Simulation summary

Formula	Symmetry	Theory	Remark	E_mix (ref. WOF₃ and WOCl₃, both Cmcm) [meV/atom]
W₂O₂ClF₅	C2/m	DFT-LDA	doubtful: it includes the strain energy of another functional's geometry	60.09